{"compound": "C54 titanium digermanide", "space_group": "Fddd, No. 70", "system": "[010]–[001] shear strain: +5.4%", "method": "r²SCAN", "D(E) averaged from about 0.2 eV below to about 0.2 eV above E_F [states/eV per atom]": 0.330}
{"compound": "Ge3Pb2C3", "space_group": "P3m1, No. 156", "method": "RPBE", "D(E) averaged from about 0.2 eV below to about 0.2 eV above E_F [states/eV per atom]": 0.204}
{"compound": "Pd4Se", "space_group": "P-421c, No. 114", "method": "GGA-PBEsol", "D(E) averaged from about 0.2 eV below to about 0.2 eV above E_F [states/eV per atom]": 0.447}
{"compound": "Nb3MoCrN5", "space_group": "P3m1", "system": "at 3 GPa", "method": "r²SCAN", "D(E) averaged from about 0.2 eV below to about 0.2 eV above E_F [states/eV per atom]": 0.423}
{"compound": "TiTaC2", "space_group": "R-3m, No. 166", "method": "GGA-PBE", "D(E) averaged from about 0.2 eV below to about 0.2 eV above E_F [states/eV per atom]": 0.295, "Fermi-surface average of v_F [10⁵ m/s]": 6.786}
{"compound": "CrFeBi2", "space_group": "P-3m1, No. 164", "method": "GGA-PBEsol", "D(E) averaged from about 0.2 eV below to about 0.2 eV above E_F [states/eV per atom]": 1.296, "Fermi-surface average of v_F [10⁵ m/s]": 2.580, "electron spin polarization in an energy window around E_F [%]": -46.40, "largest atomic spin magnetic moment [Bohr magnetons]": 2.719}
{"compound": "ScBiFe2O6", "space_group": "R3, No. 146", "system": "ferromagnetic order", "method": "MS2", "D(E) averaged from about 0.2 eV below to about 0.2 eV above E_F [states/eV per atom]": 0.632, "electron spin polarization in an energy window around E_F [%]": -99.27, "largest atomic spin magnetic moment [Bohr magnetons]": 1.046}
{"compound": "CuInF4", "space_group": "Cmmm, No. 65", "method": "GGA-PBE", "remark": "doubtful", "D(E) averaged from about 0.2 eV below to about 0.2 eV above E_F [states/eV per atom]": 0.251, "electron spin polarization in an energy window around E_F [%]": -73.40}
{"compound": "TaSnSe4", "system": "nanosheet", "method": "PW91", "D(E) averaged from about 0.2 eV below to about 0.2 eV above E_F [states/eV per atom]": 0.269}
{"compound": "CuH4BiO4", "space_group": "P2/m", "method": "r²SCAN", "remark": "doubtful", "D(E) averaged from about 0.2 eV below to about 0.2 eV above E_F [states/eV per atom]": 0.127}
{"compound": "Ca2Pb3Sn3", "space_group": "P-4m2, No. 115", "method": "r2SCAN+D3(BJ)", "D(E) averaged from about 0.2 eV below to about 0.2 eV above E_F [states/eV per atom]": 0.337}
{"compound": "fluorite-type cobalt disilicide", "space_group": "Fm-3m, No. 225", "system": "(001) in-plane biaxial strain of +0.8%", "method": "vdW-DF2", "D(E) averaged from about 0.2 eV below to about 0.2 eV above E_F [states/eV per atom]": 0.409, "Fermi-surface average of v_F [10⁵ m/s]": 6.625, "E(ε) − E(0) [meV atom⁻¹]": 0.751, "average in-plane stress (σ_xx + σ_yy)/2 (tensile > 0) [GPa]": 1.184}
{"compound": "rock-salt scandium monophosphide", "method": "GGA-PBEsol", "D(E) averaged from about 0.2 eV below to about 0.2 eV above E_F [states/eV per atom]": 0.131}
{"compound": "GeSi3C3Sn", "space_group": "P3m1, No. 156", "system": "under 3 GPa", "method": "GFN1-xTB (tight binding)", "D(E) averaged from about 0.2 eV below to about 0.2 eV above E_F [states/eV per atom]": 0.114}
{"compound": "AgCo2Ni", "space_group": "Pmm2", "method": "GGA-PBEsol", "D(E) averaged from about 0.2 eV below to about 0.2 eV above E_F [states/eV per atom]": 1.202, "Fermi-surface average of v_F [10⁵ m/s]": 2.327, "electron spin polarization in an energy window around E_F [%]": -71.65, "largest atomic spin magnetic moment [Bohr magnetons]": 1.870}
{"compound": "CaSn2AsBi", "space_group": "P3m1, No. 156", "method": "PW91", "D(E) averaged from about 0.2 eV below to about 0.2 eV above E_F [states/eV per atom]": 0.580}
{"compound": "L11 CuPt", "system": "keeping the NiPt lattice", "method": "GGA-PBE", "remark": "doubtful", "D(E) averaged from about 0.2 eV below to about 0.2 eV above E_F [states/eV per atom]": 0.401}
{"compound": "LiAg3Pd2H4", "space_group": "Amm2, No. 38", "system": "ε_[100] = -1%, uniaxial", "method": "GGA-PBE", "D(E) averaged from about 0.2 eV below to about 0.2 eV above E_F [states/eV per atom]": 0.135, "E(ε) − E(0) [meV atom⁻¹]": 0.233, "uniaxial stress σ (positive in tension) [GPa]": -0.539}
{"compound": "FeNi", "space_group": "P4/mmm, No. 123", "system": "keeping the FePt lattice", "method": "LAK", "D(E) averaged from about 0.2 eV below to about 0.2 eV above E_F [states/eV per atom]": 0.927, "electron spin polarization in an energy window around E_F [%]": -70.78, "largest atomic spin magnetic moment [Bohr magnetons]": 3.318, "expt.": "unstrained Fe0.5Ni0.5 (alloy, Fm-3m): ordered moment = 2.6 μB (for Fe, neutron diffraction and magnetometry)"}
{"compound": "LaPd2", "space_group": "P6/mmm", "system": "+2% biaxial strain in the (0001) plane, other dimensions held", "method": "r²SCAN", "D(E) averaged from about 0.2 eV below to about 0.2 eV above E_F [states/eV per atom]": 0.515, "Fermi-surface average of v_F [10⁵ m/s]": 4.792}
{"compound": "NbReSe3Te", "space_group": "P3m1, No. 156", "method": "LDA", "D(E) averaged from about 0.2 eV below to about 0.2 eV above E_F [states/eV per atom]": 0.865}
{"compound": "AgCu3Pd2Sn2", "space_group": "R3m", "system": "on the lattice of AgCu3Ni2Sn2", "method": "GGA-PBE", "D(E) averaged from about 0.2 eV below to about 0.2 eV above E_F [states/eV per atom]": 0.304}
{"compound": "B2 TiRu", "space_group": "Pm-3m", "method": "MS2", "D(E) averaged from about 0.2 eV below to about 0.2 eV above E_F [states/eV per atom]": 0.226, "Fermi-surface average of v_F [10⁵ m/s]": 7.354}
{"compound": "Ta2MoN3", "space_group": "P-6", "method": "GGA-PBEsol", "D(E) averaged from about 0.2 eV below to about 0.2 eV above E_F [states/eV per atom]": 0.418}
{"compound": "CeZr", "space_group": "R-3m, No. 166", "system": "(0001) in-plane biaxial strain of +0.5%", "method": "GGA-PBEsol", "D(E) averaged from about 0.2 eV below to about 0.2 eV above E_F [states/eV per atom]": 2.422, "Fermi-surface average of v_F [10⁵ m/s]": 2.686, "E(ε) − E(0) [meV atom⁻¹]": 0.301, "average in-plane stress (σ_xx + σ_yy)/2 (tensile > 0) [GPa]": 0.577}
{"compound": "CoVO4", "space_group": "Cmmm", "method": "LAK", "D(E) averaged from about 0.2 eV below to about 0.2 eV above E_F [states/eV per atom]": 0.285}
{"compound": "Ru3NiSi4", "space_group": "Pm, No. 6", "method": "GGA-PBEsol", "D(E) averaged from about 0.2 eV below to about 0.2 eV above E_F [states/eV per atom]": 0.423}
{"compound": "Sr2LaTaAs4", "space_group": "C2/m", "system": "+1% uniaxial strain along [010]", "method": "optB86b-vdW", "D(E) averaged from about 0.2 eV below to about 0.2 eV above E_F [states/eV per atom]": 0.210, "E(ε) − E(0) [meV atom⁻¹]": 0.646, "uniaxial stress σ (positive in tension) [GPa]": 0.776}
{"compound": "niobium(IV) selenide", "system": "nanosheet, -0.5% in-plane biaxial strain", "method": "GFN1-xTB (tight binding)", "D(E) averaged from about 0.2 eV below to about 0.2 eV above E_F [states/eV per atom]": 1.624, "E(ε) − E(0) [meV atom⁻¹]": 0.208, "mean in-plane 2D stress (positive = tensile) [N/m]": -0.245}
{"compound": "BeNi", "space_group": "Pm-3m, No. 221", "method": "GGA-PBEsol", "D(E) averaged from about 0.2 eV below to about 0.2 eV above E_F [states/eV per atom]": 0.469, "Fermi-surface average of v_F [10⁵ m/s]": 4.322}
{"compound": "HNiO2", "space_group": "Cmcm", "system": "on the lattice of HFeO2", "method": "LDA", "D(E) averaged from about 0.2 eV below to about 0.2 eV above E_F [states/eV per atom]": 0.427}
{"compound": "Ta2TiC3", "space_group": "P-3m1, No. 164", "system": "(11-20) in-plane biaxial strain of -1.5%", "method": "GGA-PBE", "remark": "doubtful: the average over energy may be far from the value at the Fermi level itself, and can even change the other way", "D(E) averaged from about 0.2 eV below to about 0.2 eV above E_F [states/eV per atom]": 0.319}